Calculated properties

r2SCAN gives LiBH4 (Pmn21, orthorhombic) a r2SCAN electronic dielectric constant of 2.43.

PBE gives betaII-Li2FeSiO4 a density ρ of 3.18 g/cm³, an energy relative to competing phases of 61 meV/atom and a cohesion energy of 5.26 eV per atom.

r2SCAN+rVV10 gives KCdP (P63/mmc) a net spin moment of 0.00 μB per atom.

r2SCANh gives Ba3ZnTa2O9 (P63/mmc, hexagonal) a net spin moment of 0.00 μB per atom.